zircon-type hafnium orthosilicate, Ru-on-Si substitution / r2SCAN with HSE06 band edges (remark: a charge may not be stable; a further charge may be stable; the carriers may be the host's own) / highest stable charge: 3 e
(101)-oriented α-cristobalite SiO$_2$ with a single-silanol surface concentration of 4.9 × 10¹⁴ cm⁻², Sb atom (in C4H10O2Sb; bonded to 2 O, and to O of the surface) of the adsorbed product of the step O-H* + Sb(OEt)3 → O-Sb(OEt)2* + EtOH, 0.61 nm⁻² coverage / PBEsol ΔSCF on r2SCAN+rVV10 geometries (remark: its lab check passed, but had no case like this; its calibration, in a metal, may not carry over; the product may have lower forms; less sure, as electrons probably drifted into a level that the hole pulls down) / core-level Sb 3d5/2 binding energy (from the vacuum level of the adsorbate-free surface, calibrated to one measured line): 536.04 eV
amorphous SiOCN with 11% H (modelled as Si40O40N18C10H14), reaction Si-N + CH3OH → Si-OCH3 + H-N of one molecule with one Si-N bond, at one 1.75 Å bond picked for a low product, with the attacked Si bonded to 2 O and 2 N, and the leaving N to 3 Si at angles of 125° and 126° to the bond / PBE0-D3(BJ) on r2SCAN+rVV10 geometries (remark: the same calculation in r2SCAN+rVV10 missed its lab check on reaction energies; the glass is a bond-switching model) / reaction energy (from the free gas and the empty glass, negative if favourable): -1.39 eV
monoclinic ZrO2 [P21/c], Ge on Zr's site next to Si on Zr's site, charge +1, spin 1/2, about C1 symmetry, nucleus: Ge with 5 O at 1.80 to 1.93 Å, part of the defect, 4.77 Å from the atom with the most spin / HSE06 (remark: the isotropic part lacks core polarization) / isotropic ⁷³Ge hyperfine coupling a: 0.10 MHz / axial ⁷³Ge hyperfine coupling b (A∥ = a + 2b): -0.04 MHz
amorphous ternary oxide containing gallium and zinc in a mole ratio of 1 to 5, H atom (of a hydroxyl; nearest O at 0.966 and 2.21 Å; its O has Zn at 1.99 Å (which has 4 O), Zn at 1.99 Å (4 O), Zn at 2.03 Å (4 O)) at an O vacancy holding two H (charge +2; as one H on metal and a hydroxyl; the missing O was bonded to 2 Ga and 1 Zn; nearest metals Ga at 1.7 Å, Zn at 2.0 Å, Ga at 2.9 Å, Zn at 3.0 Å and Ga at 3.3 Å) / HSE06 on r2SCAN geometries (remark: such values missed their lab check, which had only other elements; a learned potential made the glass) / quadrupole coupling C_Q of ²H: 0.301 MHz / field-gradient asymmetry η: 0.02
underdense amorphous InGaZnO$_4$ of density 5.53 g/cm³, O atom (bonded to 2 Ga; to 2 Ga and 1 Zn without the defect; 3.51 Å from the defect) at an O vacancy (charge +2; the missing O was bonded to 1 In, 1 Ga and 2 Zn; nearest metals Zn at 1.5 Å, Ga at 2.3 Å, In at 2.4 Å, Ga at 3.2 Å and Zn at 3.3 Å) / r2SCAN (remark: not checked against measurements; a learned potential made the glass; without the cell's charged background, about 0.2 eV higher per unit of positive charge; with the core hole its sign may differ) / initial-state O 1s binding-energy shift (relative to its element's mean in the defect-free film): -0.54 eV / initial-state O 1s binding-energy shift (relative to the same atom without the defect): -0.54 eV
a-InGaZnO (In:Ga:Zn = 1:3:2), O atom (bonded to 2 Ga and 1 Zn; 2.87 Å from the defect) at an O vacancy holding two H (charge 0; as two H on metals; the missing O was bonded to 1 Ga and 3 Zn; nearest metals Zn at 1.7 Å, Zn at 2.0 Å, Ga at 2.3 Å, Zn at 2.9 Å and Ga at 3.2 Å) / r2SCAN (remark: not checked against measurements; a learned potential made the glass; with the core hole its sign may differ) / initial-state O 1s binding-energy shift (relative to its element's mean in the defect-free film): -0.35 eV / initial-state O 1s binding-energy shift (relative to the same atom without the defect): 0.25 eV
tetragonal (P42/nmc) HfO2, clamped to the polar phase's (101) plane at +3% biaxial strain, in its own lowest orientation / PBEsol (remark: the same calculation in r2SCAN+rVV10 missed its lab check; the tetragonal cell is distorted, and is tetragonal only on average) / energy relative to the polar Pca21 film: 21.2 meV per formula unit
α-Al2O3 [R-3c], Hg on Al's site, net spin 1 μB at charge 0 and 0 μB at charge -1 / r2SCAN (remark: this method missed its lab check) / transition level above valence band (0/-1): 1.36 eV / transition level below conduction band (0/-1): 5.79 eV
the gas-phase oxidative addition Rh(MeCp) + CH3OH → RhH(CH3O)(MeCp) / r2SCAN-D4//ωB97X-D3(BJ) (remark: the same calculation in ωB97M-V missed its lab check on transition metals' reaction enthalpies) / reaction enthalpy at 298 K: -169.1 kJ/mol
RuTi [Pm$\bar{3}$m], K-on-Ti substitution / r2SCAN (remark: not checked against measurements; may not be converged with the cell's size) / solution energy (against bulk K and bulk Ti): 6.93 eV
SiH3Cl adsorbed on Si-terminated PtSi(011) (axes b < a < c) precovered with 3.8 CH3 per nm², slab cell with a surface area of 1.58 nm² / r2SCAN+rVV10//rev-vdW-DF2 (remark: the same calculation in rev-vdW-DF2 missed its lab check on clean surfaces) / adsorption energy (negative if bound): -0.38 eV / change in adsorption energy from the clean surface (positive if weaker): -0.03 eV